reaction Al(hfac)Cl* → AlCl* + hfac* on Al-terminated θ-CuAl2(001), hfac: hexafluoroacetylacetonate by harmonic transition-state theory on rev-vdW-DF2 (remark: this method missed its lab check on barriers; the surface itself rearranges; DFT didn't follow the whole path) -> log10 of the reverse reaction rate per site in s⁻¹ at unit coverages and 300 °C 8.3